Cs₂AuSn (I-4c2) by r2SCAN meta-GGA => net magnetic moment μ 0.00 μB/atom
Co₆O₇ (C2/m) by r²SCAN+U+rVV10 => net magnetic moment μ 0.00 μB/atom
Sc₂TaS₅ (P-3) by r²SCAN+rVV10 => net magnetic moment μ 0.00 μB/atom
Sr2Mo2O5 (Cmcm) by r2SCAN meta-GGA => net magnetic moment μ 0.00 μB/atom